According to DFT (LDA), a bilayer of WSiGeN4 (N-Si-N-W-N-Ge-N from the bottom) on MoSi2N4 in AbBcBbA CaAbAaC stacking (sites lettered from the bottom, anions in capitals, strained to a common lattice) (remark: not checked against measurements) has a valence band maximum relative to the vacuum above of -5.820 eV and a conduction band minimum relative to the vacuum above of -4.624 eV.
At the PBEsol ΔSCF on r2SCAN+rVV10 geometries level, a surface Ru atom (bonded to H and 9 Ru, and to Ru of the adsorbate; level with the adsorbate-free surface's top heavy atom) beside reacted Ru(EtCp)2 (rearranged) on clean Ru(0001) surface (coverage 0.99 × 10¹⁴ cm⁻²) (remark: its lab check passed, but had no case like this; other products may be lower) shows a core-level Ru 3d5/2 binding energy (from the Fermi level, calibrated to one measured line) of 279.73 eV and a core-level Ru 3d5/2 binding-energy shift (relative to the substrate's own line) of -0.26 eV.
According to RPBE//r2SCAN+rVV10, the etch step (*O)3SiF + CF4(g) → (*O)2SiF2 + *OCF3 (CF4 breaking the Si-O back bond) on amorphous SiO2 with 4.1 F per nm² (at the Si that starts bonded to F at 1.56, O at 1.61, O at 1.62 and O at 1.64 Å, whose 1.64 Å bond breaks, 1.45 nm² cell) (remark: r2SCAN+rVV10 missed its lab check on barriers; one patch of a glass that a learned potential made; one site of one small amorphous model; the surface is metastable, as it has a lower form) has an activation barrier (from the adsorbed state) of 3.61 eV, a transition-state energy (relative to the separated reactants) of 3.84 eV, a reverse barrier of 4.70 eV and an overall barrier (largest rise from any state to a later one) of 3.84 eV.
At the DFT-r2SCAN level, an O atom (bonded to 2 Ga and 1 Zn; 3.58 Å from the defect) at interstitial H (charge +1; as a hydroxyl; nearest metals Ga at 2.4 Å, Ga at 2.4 Å, Ga at 2.8 Å, Zn at 2.9 Å and Ga at 3.0 Å) in amorphous Ga-Zn oxide (Ga:Zn = 5:1) (remark: not checked against measurements; a learned potential made the glass; without the cell's charged background, about 0.2 eV higher per unit of positive charge; with the core hole its sign may differ) shows an initial-state O 1s binding-energy shift (relative to its element's mean in the defect-free film) of 0.16 eV and an initial-state O 1s binding-energy shift (relative to the same atom without the defect) of 0.16 eV.
At the harmonic transition-state theory on r2SCAN+rVV10//rev-vdW-DF2 level, SiH<sub>3</sub>Br* → SiH<sub>3</sub>* + Br* on Mo(110) (remark: the same calculation in rev-vdW-DF2 missed its lab check on barriers; the path may rise further; it probably has a faster way to split; only an estimate, as no saddle converged) shows a log10 of the forward rate constant in s⁻¹ (200 °C) of 10.2, a log10 of the forward rate constant in s⁻¹ (300 °C) of 10.6, a log10 of the forward rate constant in s⁻¹ (400 °C) of 10.9 and a log10 of the backward rate constant in s⁻¹ (300 °C, per site at unit coverages) of -0.4.
At the r2SCAN+rVV10 level, the reaction Ti-O + H2 → Ti-H + H-O of one molecule with one Ti-O bond in amorphous SrTiO3 (at one 1.84 Å bond picked for a low product, with the attacked Ti bonded to 5 O, and the leaving O to 1 Ti and 4 Sr at angles of 89°, 95°, 105° and 159° to the bond) (remark: barely checked against measurements; a learned potential made the glass; other bonds change too; probably about 0.2 eV too low, to judge by coupled cluster on molecules; the search is unsure in glasses with a metal; reducing the cations instead may be far more favourable; includes the molecule's move from another atom, where it may react more easily; the attacked bond doesn't fully break) shows an activation barrier (from the molecule's lowest state beside the bond) of 0.90 eV.
At the r2SCAN+rVV10 level, the reaction Ga(CH3)2* + H* → GaCH3* + CH4(g) (elimination from an adsorbed fragment; the group's CH3 leaves with the other site's H) at two bonded surface atoms (Ge-Ga(CH3)2 and Ge-H) on hydrogen-passivated germanium (110) surface outside the reaction site (surface cell area 1.36 nm²) shows a zero-point correction to the activation barrier of -0.08 eV and a zero-point correction to the reaction energy (to the separated products) of 0.03 eV.
According to ωB97X-D3(BJ), an intermediate of the gas-phase ligand swap NbBr<sub>5</sub> + Al(N(CH<sub>3</sub>)<sub>2</sub>)3 → Nb(N(CH<sub>3</sub>)<sub>2</sub>)Br<sub>4</sub> + Al(N(CH<sub>3</sub>)<sub>2</sub>)2Br (2S+1 = 1, both reactant-side and product-side bonds present) has a Nb-Br distance (bond that the reaction breaks) of 2.69 Å, a Nb-Br Mayer bond order (bond that the reaction breaks) of 0.71, a Al-N distance (bond that the reaction breaks) of 1.98 Å, a Al-N Mayer bond order (bond that the reaction breaks) of 0.55, a Nb-N distance (bond that the reaction forms) of 2.22 Å and a Nb-N Mayer bond order (bond that the reaction forms) of 0.59.
According to r2SCAN on HSE06 geometries, a nearest-neighbor V<sub>Ga</sub>–Be<sub>Ga</sub> pair in monoclinic Ga<sub>2</sub>O<sub>3</sub> (charge -1, spin 1/2, on the Ga site with 4 O at a mean 1.84 Å and the Ga site with 6 O at a mean 2.00 Å, about C1 symmetry, nucleus: Ga with 6 O at 1.89 to 2.20 Å, 2.2 Å from the atom with the most spin) (remark: this charge is never the stable one; the ground state is unsure; the isotropic part lacks core polarization; in a test radical the isotropic part was over 25% off the all-electron value) has an isotropic ⁶⁹Ga hyperfine coupling a of -22.2 MHz and an axial ⁶⁹Ga hyperfine coupling b (A∥ = a + 2b) of 1.12 MHz.
According to DFT-HSE06, Au on Hf's site in HfZrO4 (P21) (an ordered alloy) has a zero phonon line (hole capture at charge -2) of 2.98 eV, a relaxation energy (hole capture at charge -2) of 1.21 eV, a mean phonon energy (hole capture at charge -2) of 63 meV, a lower bound on the Huang Rhys factor (hole capture at charge -2) of 19.3, a classical barrier to nonradiative capture (hole capture at charge -2) of 0.64 eV and an emission peak if radiative (hole capture at charge -2) of 1.77 eV.
At the DD-r2SCAN level, a nearest-neighbor V<sub>C</sub>–Si<sub>C</sub> pair in cubic diamond (C) (total spin moment of 1 μB in the -1 charge state and 0 μB in the -2 charge state) (remark: such values missed their lab check) shows a vertical emission energy if radiative (electron capture at charge -1) of 3.14 eV, a vertical photoionization energy (electron release from charge -2) of 3.31 eV, a vertical emission energy if radiative (hole capture at charge -2) of 2.28 eV and a vertical photoionization energy (hole release from charge -1) of 2.45 eV.
According to HSE06 ΔSCF on r2SCAN+rVV10 geometries, an O atom (in C5HF6O2; bonded to C, and to Hf of the surface) of reacted hexafluoroacetylacetone (enol) (split into C5HF6O2 (on Hf) and H (on O)) on hydroxylated monoclinic HfO2(001), with 7.6 bridging OH per nm² (coverage 0.95 per nm²) (remark: not checked against measurements; other products may be lower) has a core-level O 1s binding-energy shift (relative to O bonded to C in gaseous Hhfac) of -1.94 eV.
According to rev-vdW-DF2//r2SCAN+rVV10, the reaction Al* + 3 F* + 2 H2O(g) → Al vacancy + AlF(OH)2(g) + 2 HF(g) at a top Al atom (originally bonded to 3 F and 3 O) on fluorinated alpha-Al<sub>2</sub>O<sub>3</sub>(0001), 10.2 F/nm² (1.37 nm² supercell with the surface rebuilt) (remark: r2SCAN+rVV10 missed its lab check on which materials etch; the surface has many rebuilt forms, and lower ones may exist) has an overall reaction energy per atom removed of 4.99 eV.
According to r2SCAN+rVV10 on r2SCAN geometries, an Ru atom dissolved interstitially in amorphous GeSe (q = +4, midgap Fermi level, mean over the most stable site in each supercell) (remark: not checked against measurements; a learned potential made the glass; charge or spin leaves the guest in some cells) has a solution energy (against bulk Ru) of 1.20 eV and a solution energy (against a free Ru atom) of -5.47 eV.
According to PBE0-D3(BJ)/SMD//B3LYP-D4, the reaction of the HF<sub>2</sub>⁻ anion with Ti(OH)<sub>3</sub>–OTi(OH)<sub>3</sub> (model compound for TiO<sub>2</sub>) that cleaves the Ti–O linkage in water (microsolvated by 6 extra waters, 1 mol/L etchant, metal binds the entering ligand first) (remark: this method missed its lab check; includes the metal's uptake of water; the metal may hold too few waters; forms with a further bridge, which can be much lower, were left out) has a Gibbs energy of the reactant complex relative to the separated reactants (25 °C) of 7.6 kJ/mol, a Gibbs energy of the first transition state relative to the separated reactants (Ti-F forms, 25 °C) of 3.3 kJ/mol, a Gibbs energy of the first intermediate relative to the separated reactants (with the bond whole and a new group other than water on the metal, 25 °C) of -19.0 kJ/mol, a Gibbs energy of the second transition state relative to the separated reactants (Ti-F forms, 25 °C) of -13.5 kJ/mol, a Gibbs energy of the second intermediate relative to the separated reactants (with the bond whole and a new group other than water on the metal, 25 °C) of -40.4 kJ/mol and a Gibbs energy of the third transition state relative to the separated reactants (Ti-O breaks, 25 °C) of -2.1 kJ/mol.
According to harmonic transition-state theory on rev-vdW-DF2, SiHF<sub>3</sub>* → SiHF<sub>2</sub>* + F* on Pt(111) (remark: this method missed its lab check on barriers; it probably has a faster way to split; DFT didn't follow the whole path) has a log10 of the forward rate constant in s⁻¹ (200 °C) of 0.2, a log10 of the forward rate constant in s⁻¹ (300 °C) of 2.1, a log10 of the forward rate constant in s⁻¹ (400 °C) of 3.5, a log10 of the backward rate constant in s⁻¹ (300 °C, per site at unit coverages) of 12.0 and a log10 of the reaction probability per collision from the gas (300 °C) of -11.4.
At the r2SCAN+rVV10 level, the band of the bend of OH bonded to Ga (the lower in wavenumber of 2 such; one mode per cell) at the reacting site before the step O-ZrCl3* + H2O → O-ZrCl2(OH)* + HCl (earlier: ZrCl4 binds at O-H and loses Cl as HCl) on amorphous InGaZnO4 with 6.9 OH per nm² (1.2 nm² cell) (remark: such values missed their lab check in r2SCAN+rVV10; one small patch, and a learned potential made the glass; other bonds also changed, which the equation doesn't show) shows a harmonic wavenumber of 843 cm-1.
At the RPBE ΔSCF on r2SCAN+rVV10 geometries level, a Cl atom (in Cl5Si2; bonded to Si, and to Cu of the surface; Cl-Si 2.17 Å, Cl-surface Cu 2.55 Å) of reacted Si2Cl6 (split into Cl5Si2 (on Cu) and Cl (on Cu)) on clean Cu(100) surface (coverage 0.99 × 10¹⁴ cm⁻²) (remark: its lab check passed, but had no case like this; other products may be lower) shows a core-level Cl 2p3/2 binding energy (from the Fermi level, calibrated to one measured line) of 199.14 eV.
According to rev-vdW-DF2, an ordered monolayer of the thiol C11H24OS (R-SH → RS* + H*, R = 11-hydroxyundecyl, H* on a surface anion) on uncovered (10-10) surface of hexagonal wurtzite-type ZnO (molecular coverage 2.98 nm⁻², 1 per periodic cell) (remark: this kind of calculation missed its lab check; such tilts were far too large) has a tilt of the tails from the surface normal of 60 degrees.
According to DFT-r2SCAN, an O atom (neighbours Ga at 1.89 Å (which has 3 O), Ga at 1.90 Å (4 O), Ga at 1.92 Å (4 O); 2.17 Å from the defect) at an O vacancy holding one H (charge 0; as H on metal; the missing O was bonded to 1 In and 2 Ga; nearest metals Ga at 1.7 Å, In at 1.9 Å, Ga at 2.3 Å, Ga at 3.3 Å and In at 3.4 Å) in a-In-Ga-O (cation ratio In:Ga = 1:5) (remark: not checked against measurements; a learned potential made the glass; this form is never the stable one in HSE06) has an isotropic ¹⁷O hyperfine coupling of -88.0 MHz, a principal ¹⁷O hyperfine value (smallest in size) of -78.0 MHz, a principal ¹⁷O hyperfine value (middle in size) of -79.0 MHz and a principal ¹⁷O hyperfine value (largest in size) of -106 MHz.
According to DFT-r2SCAN, a nearest-neighbor Si<sub>La</sub>–N<sub>O</sub> pair in A-type La<sub>2</sub>O<sub>3</sub> (charge +2, at a 4-fold site of O, C1 symmetry, atom: the defect's Si, with 3 O and 1 N as neighbours) has a single-atom (Einstein) wavenumber (stiffest axis, with all other atoms held) of 644 cm-1, a single-atom (Einstein) wavenumber (middle axis, with all other atoms held) of 591 cm-1 and a single-atom (Einstein) wavenumber (softest axis, with all other atoms held) of 556 cm-1.
At the DD-r2SCAN level, B on Si's site next to S on Si's site in diamond cubic Si (Fd-3m) (net spin 0 μB at charge +1 and 1 μB at charge 0) (remark: such values missed their lab check) shows a vertical emission energy if radiative (electron capture at charge +1) of 0.34 eV, a vertical photoionization energy (electron release from charge 0) of 0.43 eV, a vertical emission energy if radiative (hole capture at charge 0) of 0.72 eV and a vertical photoionization energy (hole release from charge +1) of 0.81 eV.
According to DFT-r2SCAN, an O atom (bonded to 2 Ga and 1 Zn; 3.78 Å from the defect) at interstitial H (charge -1; as a hydroxyl; nearest metals Zn at 2.4 Å, Zn at 2.4 Å, Zn at 2.6 Å, Zn at 2.7 Å and Zn at 3.2 Å) in amorphous Ga-Zn oxide (Ga:Zn = 1:1) (remark: not checked against measurements; a learned potential made the glass; metals trap two of the electrons; includes a lasting rearrangement of the glass; without the cell's charged background, about 0.2 eV higher per unit of positive charge; with the core hole its sign may differ) has an initial-state O 1s binding-energy shift (relative to its element's mean in the defect-free film) of 0.08 eV and an initial-state O 1s binding-energy shift (relative to the same atom without the defect) of 0.02 eV.
According to r2SCAN+rVV10, a surface O atom (bonded to H and Y, and to Al of the adsorbate; 1.0 Å above the adsorbate-free surface's top heavy atom) beside the adsorbed product of the step O-H* + AlMe3 → O-AlMe2* + CH4 on OH-terminated bixbyite Y<sub>2</sub>O<sub>3</sub>(111) with a bridging OH density of 3.1 nm⁻² (coverage 0.52 × 10¹⁴ cm⁻²) (remark: the product may have lower forms) has a bond length O-H of 0.96 Å, a bond length O-Y of 2.33 Å and a bond length O-Al (to the adsorbate) of 1.85 Å.
According to RPBE + Boltzmann transport, MoB-type WB (remark: the same calculation in r2SCAN missed its lab check) has a phonon-limited resistivity at 295 K (along a) of 15.4 μΩ cm, a phonon-limited resistivity at 295 K (along c) of 21.1 μΩ cm and a phonon-limited resistivity at 295 K (averaged over directions) of 16.9 μΩ cm.
At the r2SCAN+rVV10 level, Li<sub>Al</sub> in cubic AlSb (F-43m, #216) shows a unpaired electrons (charge -1) of 1 and a unpaired electrons (charge -2) of 0.0.
According to HSE06 on r2SCAN geometries, an O atom (bonded to 1 Ga and 2 Zn; 2.47 Å from the defect) at an O vacancy holding one H (charge -1; as H on metal; the missing O was bonded to 1 Ga and 3 Zn; nearest metals Zn at 1.7 Å, Ga at 1.9 Å, Zn at 1.9 Å, Zn at 2.0 Å and Zn at 3.5 Å) in a-Ga-Zn-O (cation ratio Ga:Zn = 1:2) (remark: such values missed their lab check; a learned potential made the glass; it may ionize in a larger cell; metals trap two of the electrons, and in HSE06 such forms are almost never as stable as charge +1) has a quadrupole coupling C_Q of ¹⁷O of 4.73 MHz.
At the ωB97M-V/SMD//B3LYP-D4 with no outer waters level, [VO(NO<sub>3</sub>)(H<sub>2</sub>O)<sub>4</sub>]⁺ in aqueous solution (distorted octahedral, doublet, ligand bound by 1 O; ligand, in any protonation state: nitrate) shows a HOMO energy of -10.754 eV, a LUMO energy (may be a diffuse state) of -0.191 eV, a continuum solvation energy of -409.8 kJ/mol and a dipole moment (about the center of mass) of 19.70 D.
At the DFT-PBEsol level, bulk diffusion of Ti in fcc Al (remark: the same calculation in r2SCAN missed its lab check) shows an activation energy including any defect formation of 2.26 eV.
According to rev-vdW-DF2, Cu(CH3C(O)CHC(CH2)O)(acac) adsorbed on Al/Cu-terminated θ-CuAl2(101) (acac: acetylacetonate) (remark: this method missed its lab check; some starts fell apart, so it may be short-lived) has a formation energy (against Cu(s), CH4(g), H2O(g) and H2(g)) of 7.87 eV.
At the LDA on r2SCAN+rVV10 geometries level, a ferroelectric Pca2_1 Hf<sub>0.5</sub>Zr<sub>0.5</sub>O<sub>2</sub>(001) film sandwiched between N-terminated TiN(111) electrodes under short-circuit conditions (8 cation planes thick, ordered alloy, rock-salt TiN strained to fit the film, abrupt single-domain model, polarization counted from cubic fluorite, with 1 O removed for each outermost cation at its top interface, at the top electrode) (remark: the same calculation in r2SCAN+rVV10 missed its lab check; an electrode reconstructed; includes any change in the interface's bonding) shows a change in the electron barrier on polarization switching (pointing away from the electrode minus toward it) of 1.51 eV.
At the ωB97M-V/SMD//B3LYP-D4 with no outer waters level, aqueous [Co(C7H4O3)(H2O)4] (octahedral, quartet, ligand bound by 1 carboxyl O and 1 phenolic O; ligand, in any protonation state: salicylate) shows an intrinsic atomic orbital charge on Co of 1.40 e, an intrinsic atomic orbital charge on the salicylate ligand of -1.70 e, a mean intrinsic atomic orbital charge per water ligand of 0.08 e, an intrinsic atomic orbital charge on the most positive H of 0.431 e and a spin population on Co of 2.77.